Calculated properties

[r2SCAN+D3(BJ)] rhombohedral Zn2Cd3S2Se3 (R3m): CBM effective mass = 0.13 m₀
[DFT-LDA] tetragonal Y2NbVO8 (yttrium niobium vanadium oxide) (I-4m2): CBM effective mass = 1.18 m₀
[HSE06 hybrid DFT] cubic Sr4PoS3 (Pm-3m): CBM effective mass = 0.38 m₀
[HSE06+D3] triclinic C3NH5Br (P-1): CBM effective mass = 2.53 m₀